Simulation summary

* CuPb2As3 in Cc: r²SCAN distance from arsenic to the closest atom in its first coordination shell 2.361 Å, distance from As to its farthest first-shell neighbor 2.386 Å
* HgAl2PbBr4 in C2/m: GGA-PBEsol formation energy from the elements -0.54 eV/atom
* BaEu<sub>4</sub>Ca in P4/mmm: r²SCAN (remark: without LO-TO splitting) highest optical phonon frequency at Γ 113 cm⁻¹
* 1T-MnSe<sub>2</sub>, (0001) biaxial strain, ε = +2.25%: rVV10 lowest ω<sub>opt</sub>(Γ) (< 0 if imaginary) 131.5 cm⁻¹